Task: estimate the RPBE//rev-vdW-DF2 result for scission of a ring bond in cyclo[C(CH2CH3)(O)CHCCHCHCH]*, yielding CH3CH2C(O)CHCCHCHCH*, on Ru(0001) (remark: not checked against measurements).
Answer: surface reaction energy ΔE, each adsorbate in its own cell -0.54 eV

Q: What does r2SCAN+rVV10 give for the reaction Na-O + H2O → Na-OH + H-O of one molecule with one Na-O bond in Na2Si2O5 with an amorphous structure (average of 3 typical bonds) (remark: this method missed its lab check on reaction energies; a learned potential made the glass; the search is unsure in glasses with a metal; many such bonds gave no path; at some sites the attacked bond doesn't fully break)?
A: The reaction energy relative to the gas-phase molecule and the pristine glass (negative = exothermic) is 0.26 eV.

Q: What does RPBE//r2SCAN+rVV10 give for the etch step *MoO + *F → MoOF(g) (the Mo is an adatom, and takes F from the terrace) on Mo(110) with 3.6 F per nm² on its terrace (1.12 nm² cell) (remark: not checked against measurements)?
A: The reaction energy with the adsorbed products as the final state is -0.37 eV and the ΔE_rxn with the product adsorbed in its lowest-energy form found is -0.81 eV.

Q: What does optB88-vdW//rev-vdW-DF2 give for the reaction Rh(hfac)* + O* → Rh* + CF3C(O)2CHC(CF3)O* on Rh(111) (hfac: hexafluoroacetylacetonate) (remark: this method puts whole depositions too far uphill)?
A: The surface reaction energy ΔE, each adsorbate in its own cell is 0.94 eV.

Q: What does HSE06-D3(BJ)//r2SCAN+rVV10 give for the reaction C3H9OSi* + H* → C3H10OSi at a full inhibitor layer of (diethylamino)trimethylsilane (bound by SiMe3(NEt2) + H* → SiC3H9* + C4H11N; 2.8 per nm²) on a-SiO2 (4.1 OH/nm²) (slab cell with a surface area of 1.45 nm²) (remark: r2SCAN+rVV10 missed its lab check on layers' densities and losses; one patch of a glass that a learned potential made; the slab has a lower form)?
A: The reaction energy with products adsorbed is 1.56 eV, the overall reaction energy to the desorbed, non-interacting products is 2.31 eV and the product desorption energy is 0.74 eV.

Task: estimate the rev-vdW-DF2 result for the reaction MoO2(NH3)Br2* → MoO2(NH2)Br2* + H* on Mo/N-terminated β-Mo2N(001) (remark: this method puts whole depositions too far uphill).
Answer: surface reaction energy ΔE, each adsorbate in its own cell 0.25 eV

Q: What does rev-vdW-DF2//r2SCAN+rVV10 give for the reaction [C8H17S]* + MoO2Cl2 → Cl* + [C8H17S]MoO2Cl at a full inhibitor layer of 1-octanethiol (bound by OctSH + OH* → C8H17S* + H2O; 4.5 per nm²) on a-Al2O3 (7.2 OH/nm²) (slab cell with a surface area of 1.11 nm²) (remark: not checked against measurements; one patch of a glass that a learned potential made; the slab has a lower form)?
A: The final-state energy with products adsorbed, relative to reactants at infinite separation is -0.73 eV and the reaction energy including product desorption, relative to the separated reactants is 0.24 eV.

Task: estimate the RPBE//rev-vdW-DF2 result for the dissociation of CCC* into C2* and C* on Ni-terminated δ-Ni2Si(100) (lattice parameters b < a < c) (remark: not checked against measurements).
Answer: surface reaction energy ΔE, each adsorbate in its own cell 0.16 eV

Task: estimate the rev-vdW-DF2//r2SCAN+rVV10 result for the reaction N-H* + BuCCH → N-(BuCCH·H)* (BuCCH = 1-hexyne) on a-Si3N4 with 4.3 NH2/nm² and 4.3 NH/nm² (slab cell with a surface area of 1.16 nm²) (remark: not checked against measurements; its edge-sharing tetrahedra may be unusually reactive; one patch of a glass that a learned potential made; the slab has a lower form).
Answer: final-state energy with products adsorbed, relative to reactants at infinite separation -1.79 eV

Q: What does r2SCAN+rVV10 give for the reaction BuSH → SBu* + H* (by S-H scission, opening one of the surface's Si-Si bonds; BuSH = butanethiol) on silicon (100) surface, 2×1 dimer reconstruction, with one hydrogen atom on each dimer atom (slab cell with a surface area of 1.18 nm²) (remark: not checked against measurements)?
A: The final-state energy with products adsorbed, relative to reactants at infinite separation is -0.84 eV.

Task: estimate the RPBE//rev-vdW-DF2 result for the reaction cyclo[CCH2CH2CHCCHCH2CH]* → cyclo[CCCH2CH2CCHCH2CH]* + H* on Ir(111) (remark: not checked against measurements).
Answer: surface reaction energy ΔE, each adsorbate in its own cell -0.27 eV

Task: estimate the r2SCAN+rVV10 result for the ligand transfer F* + NbCl5 → Cl* + NbFCl4, which hands Cl to a top Hf atom (originally bonded to 5 F and 1 O) on amorphous HfO2 with 6.7 F per nm² (1.19 nm² cell) (remark: not checked against measurements; one patch of a glass that a learned potential made; the ligand ends on another atom; the surface is metastable, as it has a lower form).
Answer: reaction energy at infinite separation of both reactants and products -0.07 eV and desorption energy (E_des) of the gas-phase product 0.80 eV

Q: What does r2SCAN+rVV10//rev-vdW-DF2 give for the surface reaction CH2NCH2* + O* ⟶ CH2NCH* + OH* on the Cu(111) slab (remark: not checked against measurements)?
A: The surface reaction energy ΔE, each adsorbate in its own cell is 0.09 eV.

Task: estimate the HSE06-D3(BJ)//r2SCAN+rVV10 result for the reaction Cl* + H* → HCl(g) (recombinative desorption) with one atom from each of two neighbouring top atoms that aren't dimerised (GeH-Cl and GeH-H) on otherwise H-passivated Si(001)-2×1 surface with Ge as the topmost atomic layer (lateral cell area of 2.36 nm²) (remark: not checked against measurements).
Answer: ΔE to the non-interacting products (reaction energy) 0.49 eV